Calculated properties

Task: estimate the RPBE//r²SCAN+rVV10 result for the reaction SiH4(g) → SiH3* + H* (dissociative adsorption; SiH3 goes to the In atom and H to the N atom) at two top atoms that face each other across a trough (bare In and bare N) on unpassivated clean InN(10-10) surface (1.61 nm² cell) (remark: not checked against measurements).
Answer: ΔE_ads before reaction (negative if bound) 0.07 eV and reaction energy for the lowest-energy site found, from separated reactants to product -1.18 eV

Q: What does DFT (PBEsol) give for the band of the Mo-Cl stretch of Cl bonded to Mo (one mode per cell) at the reacting site after the step O-MoCl4* + H2O → O-MoCl3(OH)* + HCl (earlier: MoCl5 binds at O-H and loses Cl as HCl) on hydroxylated (101) face of α-cristobalite SiO2 with 4.9 OH nm⁻² present as single silanols (1.6 nm² cell) (remark: not checked against measurements; the product may have lower forms; less sure, as it couples to atoms that were held)?
A: The integrated IR absorption intensity per cell, polarised along the surface normal is 28 km/mol.

Q: What does r²SCAN+rVV10 give for the band of the wag of CH2 bonded to C and three Mo (mixed with the wag of CH2 bonded to C and two Mo; one mode per cell) at the reacting site after the step Et* → CH2=CH2* + H* (earlier: Et is adsorbed alone) on pristine Mo(110) (1.1 nm² cell) (remark: the product may have lower forms)?
A: The contribution of the assigned motion to the band is 45 %.

Task: estimate the hybrid DFT (HSE06) result for Ti on Hf's site next to interstitial H in HfZrO4 (Pc) (polar orthorhombic phase, Hf and Zr in alternate (001) planes, charge 0, spin 1/2, about C1 symmetry, nucleus: Zr with 7 O at 2.04 to 2.26 Å, 3.33 Å from the atom with the most spin) (remark: not checked against measurements).
Answer: ⁹¹Zr nuclear quadrupole coupling constant (NQCC) 16.3 MHz and asymmetry of the EFG tensor 0.89

Task: estimate the hybrid DFT (HSE06) result for a Cr-on-Al substitution (Cr_Al) in AlN (aluminum nitride) (charge +1, spin 1, about C3v symmetry, nucleus: Al with 4 N at 1.88 to 1.93 Å, 3.13 Å from the atom with the most spin, mean of 6 alike) (remark: the isotropic part lacks core polarization).
Answer: smallest-magnitude principal value of the ²⁷Al hyperfine tensor 6.29 MHz, intermediate-magnitude principal component of A(²⁷Al) 6.43 MHz and largest-magnitude principal value of the ²⁷Al hyperfine tensor 9.20 MHz

Task: estimate the RPBE on r²SCAN geometries result for vacancy-mediated migration of Be in trigonal W2C (ditungsten carbide) (P-31m) (on W's site, paired with a vacancy of W) (remark: the same calculation in r2SCAN missed its lab check).
Answer: diffusion activation energy at constant vacancy concentration 2.33 eV

Task: estimate the DFT (PBEsol) result for wurtzite ZnO with Sc on 12.5% of the cation sites and compensating vacancies on 6.25% of the cation sites (stress-free, one quasi-random Zn39Sc6O48 cell) (remark: not checked against measurements).
Answer: stiffened longitudinal acoustic velocity along c 5.67 km/s

Q: What does DFT (r2SCAN) give for O interstitial migration in hexagonal Re (rhenium) (P63/mmc) (at the highest saddle for diffusion in three dimensions, O next to 4 Re)?
A: The Bader charge on O is -1.13 e and the QTAIM atomic basin volume of O is 7.5 Å³.

Task: estimate the transition-state theory with Eckart tunneling on CCSD(T)//ωB97X-D3(BJ) result for the metathesis reaction AlH2F + SiH4 → AlH3 + SiH3F in the gas phase (remark: not checked against measurements).
Answer: log₁₀ of the rate coefficient in cm³ molecule⁻¹ s⁻¹ at 100 °C in the high-pressure limit -21.3, log₁₀ of the rate coefficient in cm³ molecule⁻¹ s⁻¹ at 200 °C in the high-pressure limit -19.5, log₁₀ of the rate coefficient in cm³ molecule⁻¹ s⁻¹ at 300 °C in the high-pressure limit -18.3 and log₁₀ of the rate coefficient in cm³ molecule⁻¹ s⁻¹ at 400 °C in the high-pressure limit -17.4

Task: estimate the r²SCAN+rVV10 result for isolated Pt adatom on an unsupported GaS monolayer (remark: not checked against measurements).
Answer: binding energy of the free neutral atom to the sheet (positive if bound) 3.68 eV

Task: estimate the DFT (r2SCAN) result for substitutional N on an O site with added H near the amorphous Al2O3/amorphous In3GaZn2O8 interface (2.4 Å into the amorphous In3GaZn2O8 from interface 1) (remark: one site in one model; includes a wider rearrangement of the stack; its depth differs with its charge; the passivant doesn't stay bonded at the defect; not checked against measurements).
Answer: E_bind of H (isolated-atom reference, positive = stable against loss of the atom), same charge +5 with and without the atom 3.06 eV, binding energy of H relative to a free H atom (positive if bound), Fermi level at the VBM of amorphous In3GaZn2O8 3.28 eV and Eb(H) at EF = midgap of a-In3GaZn2O8 (vs. free H atom, Eb > 0 means bound) 3.06 eV

Task: estimate the HISS result for a Be-on-Ga substitution paired with an O vacancy (Be_Ga–V_O) in beta-gallium oxide (C2/m) (on the Ga site with 4 O neighbours at a mean 1.84 Å and the O site with 3 Ga neighbours at a mean 1.91 Å, net spin 1 μB at charge 0 and 0 μB at charge -1, in a metastable form at charge -1) (remark: one charge is never the lowest (negative U); the host also self-traps holes; such barriers missed their lab check, and real ones can be far lower).
Answer: classical barrier for hole capture at charge state -1 (configuration-coordinate diagram) 1.05 eV

Q: What does HSE06 on r²SCAN geometries give for an O atom (bonded to 2 In and 1 Ga; 3.68 Å from the defect) at an O vacancy (charge +2; the missing O was bonded to 2 In and 1 Ga; nearest metals Ga at 2.0 Å, In at 2.5 Å, In at 3.0 Å, In at 3.2 Å and Ga at 3.4 Å) in amorphous In-Ga oxide (In:Ga = 3:1) (remark: such values missed their lab check; a learned potential made the glass; includes a lasting rearrangement of the glass)?
A: The ¹⁷O QCC (C_Q) is 5.70 MHz.

Task: estimate the rev-vdW-DF2 result for the reaction Al(iPr-amd)(CH3)2* → Al(CH3)2* + iPr-amd* on Al/Cu-terminated θ-CuAl2(101) (iPr-amd: N,N'-diisopropylacetamidinate).
Answer: dTS(Al-N), breaking bond 2.87 Å, imaginary frequency of the transition state (magnitude, rigid slab) 80 1/cm, q_ads(TS), net Bader charge -0.48 e and ZPE difference between transition state and initial state -0.01 eV

Q: What does r²SCAN+rVV10 give for a free-standing (101) film of 8 cation layers cut from tetragonal (P42/nmc) HfO2 (indexed on a 3.6 × 3.6 × 5.2 Å cell, with 4 × (O replaced by 2 F) on each face per 45 Å² cell) (remark: the same calculation in HSE06 missed its lab check; it may have no barrier to the lower form; only metastable; the k-mesh can miss a band edge)?
A: The ionisation potential from the bulk valence band maximum at the higher-vacuum-level face is 10.00 eV and the bulk-referenced IP of the surface with the lower vacuum energy is 9.96 eV.

Task: estimate the PBEsol ΔSCF on r²SCAN+rVV10 geometries result for a surface Zn atom (bonded to 4 O, and to Ti of the adsorbate; 1.4 Å below the adsorbate-free surface's top heavy atom) beside the adsorbed product of the step Ti(OiPr)4 → Ti(OiPr)3* + OiPr* on bare wurtzite ZnO(10-10) (coverage 0.75 per nm²) (remark: its lab check passed, but had no case like this; the product may have lower forms).
Answer: zinc 2p3/2 core-electron binding energy shift (ΔCEBE) from the same level in the substrate 0.64 eV

Task: estimate the harmonic transition-state theory on RPBE//rev-vdW-DF2 result for the reaction Ni(Me-amd)* → Ni* + Me-amd* on Al-terminated Ni2Al3(10-11) (Me-amd: N,N'-dimethylacetamidinate).
Answer: log10(kf/s⁻¹) at 200 °C 7.0, log10(kf/s⁻¹) at 300 °C 7.9, log10(kf/s⁻¹) at 400 °C 8.6 and log10 kb (s⁻¹ per site, unit coverages) at 300 °C 4.3

Q: What does B2GP-PLYP-D3(BJ)//ωB97X-D3(BJ) give for the gas-phase dissociative ionization e⁻ + Co(acac)(C2H4) → Co(C2H4) + acac⁺ (rearranged) + 2 e⁻ (acac: acetylacetonato) (remark: not checked against measurements; spin-contaminated; a ground state's spin is unsure)?
A: The thermodynamic threshold (T = 0 K) is 13.23 eV.

Q: What does LAK on r²SCAN geometries give for a Zn atom (bonded to 4 O; 3.96 Å from the defect) at an O vacancy with one H 3.5 Å away (charge -1; as H on metal; the missing O was bonded to 2 In and 1 Zn; the metals nearest to the vacant site are In at 1.6 Å, Zn at 1.7 Å, Zn at 1.8 Å, In at 3.6 Å and Zn at 4.0 Å) in amorphous oxide with a metal composition of In:Ga:Zn = 2:1:2 (remark: such values missed their lab check; a learned potential made the glass; metals trap two of the electrons, and in HSE06 such forms are almost never as stable as charge +1)?
A: The ⁶⁷Zn quadrupole coupling C_Q (eQV_zz/h) is 19.2 MHz.

Q: What does ωB97M-V/SMD//B3LYP-D4 give for the second transition state in the aqueous cleavage of the Ge-Ge bond of Ge(OH)-Ge at a corner of a ten-atom cage cut from germanium and capped with H, as on a (111) face (a cluster model of germanium) by F⁻ (3 further explicit waters, etchant at 1 mol/L, direct path with no adduct; at this point: H transfer)?
A: The q_IAO(central Ge) is 0.96 e and the IAO partial charge of the leaving germanium atom is -0.10 e.

Task: estimate the DFT (r2SCAN) result for an O atom (bonded to 3 In and 1 Zn; 2.77 Å from the defect) at an O vacancy holding one H (charge +1; as H on metal; the missing O was bonded to 2 In, 1 Ga and 1 Zn; nearest metals Ga at 1.6 Å, Zn at 2.1 Å, In at 2.4 Å, In at 2.5 Å and Ga at 3.2 Å) in amorphous oxide with a metal composition of In:Ga:Zn = 4:1:1 (remark: such values missed their lab check; a learned potential made the glass).
Answer: ¹⁷O QCC (C_Q) 3.76 MHz and asymmetry ηQ of the quadrupole coupling tensor 0.77

Task: estimate the optB86b-vdW result for a van der Waals heterobilayer of ZnBr2 (CdI2 structure) on HfSe2, antiparallel, in AbC BaC stacking (sites lettered from the bottom, anions in capitals, strained to a common lattice) (remark: not checked against measurements; sensitive to the choice of valence shells).
Answer: total energy minus that of the AbC AcB-stacked structure 9.08 meV per unit cell and interlayer distance between facing atomic planes 3.228 Å

Q: What does DFT (r2SCAN) give for a Zn atom (bonded to 4 O at 1.94 to 2.03 Å) (the highest in coupling of 3 such) in In-Zn-O in the amorphous phase (In:Zn at. ratio 1:5) (defect-free, quenched sample 6) (remark: such values missed their lab check; a learned potential made the glass)?
A: The ⁶⁷Zn quadrupole coupling C_Q (eQV_zz/h) is 26.1 MHz and the asymmetry ηQ of the quadrupole coupling tensor is 0.62.

Task: estimate the r²SCAN on HSE06 geometries result for an Al-on-Zr substitution paired with a Ge-on-Zr substitution (Al_Zr–Ge_Zr) in monoclinic zirconia (charge 0, spin 1/2, about C1 symmetry, nucleus: Al with 6 O at 1.88 to 2.01 Å, part of the defect, 1.93 Å from the atom with the most spin) (remark: a lower, rearranged state exists; the isotropic part lacks core polarization).
Answer: ²⁷Al isotropic hyperfine coupling constant -21.0 MHz and ²⁷Al dipolar hyperfine coupling b (A∥ = a_iso + 2b) 0.93 MHz

Task: estimate the r²SCAN+rVV10 result for the reaction OH* + tBuOH → OtBu* + H2O (surface group's replacement) on OH-terminated anatase TiO2(001) with 4.7 terminal OH groups per nm² (1.28 nm² cell).
Answer: length of the newly formed Ti-O bond in the product 1.81 Å

Q: What does r²SCAN on r²SCAN+rVV10 geometries give for an N atom (in C12H29N3Ta; bonded to 2 C and Ta, and to Ti of the surface) of the adsorbed product of the step Ta(NtBu)(NEt2)3 → Ta(NtBu)(NEt2)2* + NEt2* on clean (100) surface of TiN (coverage 0.86 per nm²) (remark: the product may have lower forms)?
A: The ground-state QTAIM charge of N is -1.29 e.

Q: What does r²SCAN+rVV10 give for the reaction Si2H5* + H* → SiH2* + SiH4(g) (elimination from an adsorbed fragment; the group's SiH3 leaves with the other site's H, and its Si atom bonds to that site) at neighbouring atoms of two dimers in one row (Ge-Si2H5 and Ge-H) on Ge(001)-(2×1) with all other surface sites capped by H (2.56 nm² cell)?
A: The length of the newly formed Si-Ge bond in the product is 2.45 Å.

Task: estimate the ωB97M-V/SMD//B3LYP-D4 result for the SiF3-SiH3 + HO2⁻ reaction in water (Si–Si bond oxidation, silicon cluster model) (3 further explicit waters, etchant at 1 mol/L, multistep oxidation) (remark: this method missed its lab check).
Answer: Gibbs energy of the fourth transition state relative to the separated reactants (Si-O forms, Si-Si breaks, O-O breaks and H transfer, 25 °C) -15.4 kJ/mol

Q: What does LAK on r²SCAN geometries give for an O atom (bonded to 2 In and 2 Zn; 2.55 Å from the defect) at an O vacancy with one H 2.1 Å away (charge -1; as H on metal; the missing O was bonded to 2 In and 2 Zn; the metals nearest to the vacant site are In at 1.4 Å, Zn at 2.2 Å, Zn at 2.6 Å, Zn at 2.7 Å and In at 2.7 Å) in amorphous In-Ga-Zn oxide (In:Ga:Zn = 5:1:6) (remark: such values missed their lab check; a learned potential made the glass; the structure isn't a minimum in HSE06; it may ionize in a larger cell; metals trap two of the electrons, and in HSE06 such forms are almost never as stable as charge +1)?
A: The ¹⁷O QCC (C_Q) is 1.95 MHz.

Q: What does DFT (r2SCAN) give for vanadium interstitial migration in hexagonal WC (tungsten carbide) (P-6m2)?
A: The QTAIM charge of V in the ground-state configuration is 0.67 e, the μ(V) in the lowest-energy state is 0 μ_B, the defect-induced volume change upon relaxation, lowest-energy state is 14.8 Å³, the shortest V-C distance in the lowest-energy state is 2.03 Å and the shortest V-W distance in the lowest-energy state is 2.27 Å.

Q: What does r²SCAN on r²SCAN+rVV10 geometries give for reacted GaMe3 (split into C2H6BrGa (with Br from the slab, with no bond to the surface) and CH3 (on Si)) on Si(100)-(2×1), with one Br on each dimer atom (coverage 0.85 per nm²) (remark: other products may be lower)?
A: The adsorbate-induced vacuum level shift relative to the adsorbate-free surface is -0.14 eV.

Task: estimate the RPBE//rev-vdW-DF2 result for the dissociation of adsorbed CF into C and F adatoms on Ru(0001) with 3.9 preadsorbed C atoms per nm² (1.02 nm² cell) (remark: not checked against measurements; the layer rearranges into a higher form than its reference, and a lower one may exist; the search may have missed a lower arrangement of the layer).
Answer: surface reaction energy ΔE, each adsorbate in its own cell 0.52 eV